Computed values

With B3LYP, we obtain for AgCoF6 in P-1, No. 2 a volume of 14.8 Å³/atom.
With r2SCAN meta-GGA, we obtain for Y2NS in R-3m, No. 166 a volume of 17.7 Å³/atom.
With r2SCAN+rVV10, we obtain for HgTi5S8 in C2/m, No. 12 a plasma frequency along a of 1.51 eV, a plasma frequency along b of 1.94 eV, a plasma frequency along c of 0.85 eV and a highest plasma frequency of any direction of 1.94 eV.
Calculations on ScInSe3 in Cmc21 with r2SCAN meta-GGA yield an electronic permittivity by r2SCAN of 8.12.
Calculations on rocksalt ScSb with r2SCAN+rVV10 yield a net moment of 0.00 μB/atom.
Calculations on Heusler ScCu2In in Fm-3m, No. 225 with GGA-PBEsol yield a net moment of 0.00 μB/atom.
Calculations on PtS in P42/mmc with Boltzmann equation in r2SCAN yield a share of the lattice thermal conductivity that is tunnelling between modes at 300 K by the Boltzmann equation in r2SCAN of 0.09 %, a ratio of the best direction's lattice thermal conductivity to the worst's at 300 K by the Boltzmann equation in r2SCAN of 1.03, a lattice thermal conductivity in its worst direction at 300 K by the Boltzmann equation in r2SCAN of 73.60 W/(m K), a mean width of the phonons, as a share of their frequency, in r2SCAN at 300 K of 0.2 % and a mean lattice thermal conductivity at 300 K by the Boltzmann equation in r2SCAN of 75.15 W/(m K).
With r2SCAN+U, we obtain for BaCu3O4 in Pm-3n, No. 223 a density of 6.45 g/cm³ and an energy above competing phases of 261 meV/atom.
Calculations on BaSi2O5 in Pnma with HSE06, with r2SCAN's spin-orbit correction yield a computed band gap in the photodiode of 6.60 eV.
Calculations on CaPdF4 in I4/mcm with r2SCAN+rVV10 yield an energy of formation of -2.85 eV/atom.
With r2SCAN meta-GGA, we obtain for TlCuThSe3 in Cmcm, No. 63 an energy of formation of -1.24 eV/atom.
With phonons alone in r2SCAN, at 300 K, we obtain for La5AsS4 in I4/mmm, No. 139 a mean free path of electrons at 300 K in r2SCAN of 7.6 nm.